Simulation summary

## SrCoMoN3 in P-1
DFT-r2SCAN results
total magnetic moment per atom: 0.00 Bohr magnetons per atom

## Ge2TaSe4 in P-3m1
r2SCAN+rVV10 results
total magnetic moment per atom: 0.00 Bohr magnetons per atom

## Nb4V3Mn11 in P-3m1
DFT-r2SCAN results
total magnetic moment per atom: 0.24 Bohr magnetons per atom

## AgBi2Te4 in P-3m1
r2SCAN+rVV10 results
total magnetic moment per atom: 0.00 Bohr magnetons per atom

## AgCu2AsO4 in C2/c
r2SCAN+rVV10 results
total magnetic moment per atom: 0.00 Bohr magnetons per atom

## Zr2Cr3Bi in P21/m
DFT-r2SCAN results
total magnetic moment per atom: 0.00 Bohr magnetons per atom

## La2AlWN5 in Cc
DFT-r2SCAN results
total magnetic moment per atom: 0.00 Bohr magnetons per atom

## CaCd2Cl6 in C2/m
DFT-r2SCAN results
total magnetic moment per atom: 0.00 Bohr magnetons per atom

## Sn4Si in I4_1/a
DFT-r2SCAN results
total magnetic moment per atom: 0.00 Bohr magnetons per atom

## NiAs-type VTe
HSE06+D3 results
total magnetic moment per atom: 0.00 Bohr magnetons per atom

## Mg2NbN3 in P4_2/mnm
DFT-r2SCAN results
total magnetic moment per atom: 0.00 Bohr magnetons per atom

## V6CoP in Pm-3
DFT-r2SCAN results
total magnetic moment per atom: 0.00 Bohr magnetons per atom

## Zn3Mn5O8 in R-3m
r2SCAN+U results
total magnetic moment per atom: 0.31 Bohr magnetons per atom

## Ga5BiP4 in Pmn21
r2SCAN+rVV10 results
total magnetic moment per atom: 0.00 Bohr magnetons per atom

## MoNi4P in P4/nmm
DFT-r2SCAN results
remark: the magnetic order is undecided
total magnetic moment per atom: 0.19 Bohr magnetons per atom

## Cu5MoO4 in P-1
DFT-r2SCAN results
total magnetic moment per atom: 0.00 Bohr magnetons per atom